According to RPBE on r²SCAN geometries, vacancy-assisted zinc migration in Al1 C1 Ta2 [P6$_3$/mmc, hexagonal] (on Al's site, paired with a vacancy of Al) (remark: the same calculation in r2SCAN missed its lab check; diffusion in real samples may be far faster) has an activation energy for diffusion including the vacancy formation energy relative to bulk aluminum of 3.40 eV.
According to r²SCAN, Au migration by the vacancy mechanism in ScAl [Pm-3m] (on Al's site, paired with a vacancy of Al, rich limits set by the pure elements or spontaneous vacancies, ignoring other compounds) (remark: this method missed its lab check; the whole cell distorts, so it may depend on the cell's size; an upper bound; diffusion in real samples may be far faster) has a diffusion activation energy at the equilibrium vacancy concentration under Sc-rich conditions of 3.02 eV and a diffusion activation energy at the equilibrium vacancy concentration under Al-rich conditions of 4.00 eV.
According to RPBE on r²SCAN geometries, vacancy-assisted potassium migration in N1 Ta1 [P$\bar{6}$2m, hexagonal] (on Ta's site, paired with a vacancy of Ta, rich limits set by the pure elements or spontaneous vacancies, ignoring other compounds) (remark: the same calculation in r2SCAN missed its lab check; may not be converged with the cell's size; diffusion in real samples may be far faster) has a diffusion activation energy at the equilibrium vacancy concentration under Ta-rich conditions of 6.11 eV and a diffusion activation energy at the equilibrium vacancy concentration under N-rich conditions of 4.14 eV.
At the PBEsol on r²SCAN geometries level, Re migration by the vacancy mechanism in Mo3Al [Pm-3n] (on Mo's site, paired with a vacancy of Mo, rich limits set by the pure elements or spontaneous vacancies, ignoring other compounds) (remark: the same calculation in r2SCAN missed its lab check; an upper bound; diffusion in real samples may be far faster) shows a diffusion activation energy at the equilibrium vacancy concentration under Mo-rich conditions of 6.73 eV and a diffusion activation energy at the equilibrium vacancy concentration under Al-rich conditions of 6.41 eV.
According to r²SCAN, vacancy-assisted rhenium migration in Nb1 Si2 [P6$_2$22, hexagonal] (on Nb's site, paired with a vacancy of Nb, rich limits set by the pure elements or spontaneous vacancies, ignoring other compounds) (remark: this method missed its lab check; diffusion in real samples may be far faster) has a diffusion activation energy at the equilibrium vacancy concentration under Nb-rich conditions of 8.92 eV and a diffusion activation energy at the equilibrium vacancy concentration under Si-rich conditions of 7.32 eV.
According to optB86b-vdW on r²SCAN geometries, vacancy-assisted copper migration in Ni2 Si1 [Pnma, orthorhombic] (on Ni's site, paired with a vacancy of Ni, axes b < a < c, rich limits set by the pure elements or spontaneous vacancies, ignoring other compounds) (remark: the same calculation in r2SCAN missed its lab check; diffusion in real samples may be far faster) has a diffusion activation energy at the equilibrium vacancy concentration under Ni-rich conditions of 2.24 eV and a diffusion activation energy at the equilibrium vacancy concentration under Si-rich conditions of 1.43 eV.
At the PBEsol on r²SCAN geometries level, Ir migration by the vacancy mechanism in TiSi2 [Cmcm] (on Si's site, paired with a vacancy of Si, axes a < c < b, rich limits set by the pure elements or spontaneous vacancies, ignoring other compounds) (remark: the same calculation in r2SCAN missed its lab check; diffusion in real samples may be far faster) shows a diffusion activation energy at the equilibrium vacancy concentration under Ti-rich conditions of 1.52 eV and a diffusion activation energy at the equilibrium vacancy concentration under Si-rich conditions of 2.53 eV.
At the r²SCAN level, vacancy-assisted silver migration in Al2 Pt1 [Fm$\bar{3}$m, cubic] (on Al's site, paired with a vacancy of Al, rich limits set by the pure elements or spontaneous vacancies, ignoring other compounds) (remark: this method missed its lab check; diffusion in real samples may be far faster) shows a diffusion activation energy at the equilibrium vacancy concentration under Pt-rich conditions of 1.98 eV and a diffusion activation energy at the equilibrium vacancy concentration under Al-rich conditions of 3.43 eV.
According to r²SCAN, La migration by the vacancy mechanism in Ti2AlN [P63/mmc] (on Al's site, paired with a vacancy of Al) (remark: this method missed its lab check; diffusion in real samples may be far faster) has an activation energy for diffusion including the vacancy formation energy relative to bulk aluminum of 3.36 eV.
According to r²SCAN, Re migration by the vacancy mechanism in OsAl [Pm-3m] (on Al's site, paired with a vacancy of Al, rich limits set by the pure elements or spontaneous vacancies, ignoring other compounds) (remark: this method missed its lab check; diffusion in real samples may be far faster) has a diffusion activation energy at the equilibrium vacancy concentration under Os-rich conditions of 7.58 eV and a diffusion activation energy at the equilibrium vacancy concentration under Al-rich conditions of 8.46 eV.
According to r²SCAN, vacancy-assisted antimony migration in Hf1 N1 [Fm$\bar{3}$m, cubic] (on N's site, paired with a vacancy of N, rich limits set by the pure elements or spontaneous vacancies, ignoring other compounds) (remark: this method missed its lab check; diffusion in real samples may be far faster) has a diffusion activation energy at the equilibrium vacancy concentration under Hf-rich conditions of 2.81 eV and a diffusion activation energy at the equilibrium vacancy concentration under N-rich conditions of 3.70 eV.